First-principles data

We ran r²SCAN+rVV10 on one NH3 molecule in borosilicate glass with an atomic ratio B:Si = 4:15 (modeled as Si30B8O72) (at rest in the deepest energy well of a single cell, centered 2.09 Å from the closest atom of the undisturbed matrix, with a closest contact of 1.65 Å between N and B) (remark: the glass is a bond-switching model) and found that its guest harm. vib. freq. (7th highest, glass fixed) is 880 cm⁻¹, its guest harm. vib. freq. (8th highest, glass fixed) is 840 cm⁻¹, its guest harm. vib. freq. (9th highest, glass fixed) is 480 cm⁻¹, its guest harm. vib. freq. (10th highest, glass fixed) is 290 cm⁻¹, its guest harm. vib. freq. (11th highest, glass fixed) is 250 cm⁻¹ and its guest harm. vib. freq. (12th highest, glass fixed) is 210 cm⁻¹.
When the reaction Ru(C2H5)Cp(CO)2* → Ru(C2H4)Cp(CO)2* + H* on Ru(0001) precovered with 3.1 C2H5 per nm² (1.59 nm² cell) is calculated with harmonic transition-state theory on r²SCAN+rVV10//rev-vdW-DF2 (remark: the same calculation in rev-vdW-DF2 missed its lab check on clean surfaces' barriers; the barrier may be too high, as the path starts above the reactants' lowest state; any barrier to entering the layer is left out; may be too fast, as any rise to the separated fragments isn't counted), the base-10 logarithm of the reaction probability per incident gas molecule at 300 °C, if not blocked by the layer is 0.0.
We ran LAK on r²SCAN geometries on an In atom (with a share of the trapped electrons; neighbours O at 2.08, 2.15 and 2.16 Å; nearest metal Zn at 2.74 Å; 1.78 Å from the defect) at an O vacancy with one H 4.2 Å away (charge -1; as H on metal; the missing O was bonded to 1 In and 2 Ga; the metals nearest to the vacant site are Zn at 1.7 Å, In at 1.8 Å, In at 2.3 Å, In at 2.4 Å and Ga at 3.5 Å) in amorphous In-Ga-Zn oxide (In:Ga:Zn = 4:1:1) (remark: such values missed their lab check, which had only other elements; a learned potential made the glass; metals trap two of the electrons, and in HSE06 such forms are almost never as stable as charge +1) and found that its C_Q (e²qQ/h) of ¹¹⁵In is -314 MHz and its η_Q is 0.51.
When W at the Σ7 (321)[-111] symmetric tilt grain boundary in fcc Cu (substituting for Cu 0.5 Å from the boundary plane, one solute atom per 0.96 nm²) is calculated with r2SCAN (remark: this method missed its lab check), the energy change on moving the solute from a substitutional site in bulk Cu to the segregation site is -0.39 eV.
When Ti on Zn's site in Zn4SeS3 (P-43m) (an ordered alloy, with the pure elements as reservoirs) is calculated with HSE06 (remark: a hybrid suits this metal reservoir poorly; not checked against measurements), the E_form (E_F at midgap) is -0.46 eV, the thermodynamically stable charge state at E_F = E_VBM + E_g/2 is 1 e, the charge-state +2 formation energy (E_F at the VB maximum) is -2.51 eV, the charge-state +1 formation energy (E_F at the VB maximum) is -1.98 eV and the charge-state 0 formation energy (E_F at the VB maximum) is -0.25 eV.
We ran harmonic transition-state theory on rev-vdW-DF2 on the reaction Al(N(CH3)2)3I* → Al(N(CH3)2)2I* + N(CH3)2* on Al/Cu-terminated η2-CuAl(001) (axes b < c < a) (remark: this method missed its lab check on barriers; DFT didn't follow the whole path) and found that its log₁₀ of the forward rate constant k_f (s⁻¹) at 200 °C is 5.1, its log₁₀ of the forward rate constant k_f (s⁻¹) at 300 °C is 6.6, its log₁₀ of the forward rate constant k_f (s⁻¹) at 400 °C is 7.6 and its log₁₀(k_−1/s⁻¹), reverse step, per site with θ = 1 for each reacting adsorbate, T = 300 °C is 2.8.
When the reaction Al* + 3 F* + CH3CN(g) → AlF3(CH3CN)(g) at the added Al atom (originally bonded to 5 F) on AlF3/α-AlF3(01-12) with one AlF3 unit added (simulation cell with a 1.92 nm² cross-section parallel to the surface) is calculated with rev-vdW-DF2//r²SCAN+rVV10 (remark: not checked against measurements), the ΔE_overall per atom removed is 1.50 eV.
We ran r²SCAN+rVV10 on rescaled rev-vdW-DF2 geometries on a single scandium solute atom on a substitutional site 1.8 Å below the (100) surface of rhodium (remark: the same calculation in rev-vdW-DF2 missed its lab check on pure metals) and found that its reaction energy ΔE for host + Sc(s) → Sc-substituted host + Rh(s) is -2.38 eV and its solute segregation energy (zero at the corresponding site 3.7 Å deep, negative where this site is more stable) is -0.40 eV.
We ran r²SCAN+rVV10 on SiMe3(NMe2) adsorbed on fluorinated anatase TiO2(001), with 4.7 terminal F per nm² (coverage 0.78 × 10¹⁴ cm⁻², molecular state) (remark: the real surface's reconstruction is left out) and found that its net Bader charge of the adsorbate is 0.20 e and its vacuum energy level shift on adsorption is -1.21 eV.
We ran PBEsol on r²SCAN+rVV10 geometries on an unsupported 6-cation-layer ZrO2 (010) slab cleaved from the centrosymmetric orthorhombic Pbcn phase (indexing cell 5.0 Å × 5.6 Å × 5.2 Å, H2O uptake of 2 per 26 Å² per side) (remark: the same calculation in r2SCAN+rVV10 missed its lab check; the Pbcn crystal isn't quite a minimum; it may have no barrier to the lower form; only metastable) and found that its specific surface energy (mean of both faces, relative to the crystal and free H2O at 0 K) is -0.1 J m-2.
We ran HSE06 on interstitial C near the interface of SiO2 on the polar faces of 4H-SiC (model 3) (0.9 Å into the amorphous SiO2 from interface 1, the Si face, (0001), of 4H-SiC against SiO2, bonded to 1 C + 1 H at charge +2, bonded to 1 C + 1 H + 1 Si at charge -2) (remark: one site in one model; the defect moves or rebonds away from this site) and found that its total spin moment in charge state 0 is 0.00 μ_B, its d_min of the C atom (bond to C, q = 0) is 1.230 Å and its q_IAO(C), charge state 0 is -0.33 e.
We ran r2SCAN on an O atom (bonded to 2 In and 2 Zn; 3.67 Å from the defect) at an O vacancy (charge +2; the missing O was bonded to 2 In and 2 Zn; nearest metals Zn at 2.2 Å, In at 2.5 Å, Zn at 2.6 Å, In at 2.6 Å and Zn at 3.3 Å) in amorphous indium zinc oxide with an atomic In:Zn ratio of 1:2 (remark: such values missed their lab check; a learned potential made the glass) and found that its ¹⁷O quadrupolar coupling constant C_Q is -2.29 MHz and its η_Q is 0.74.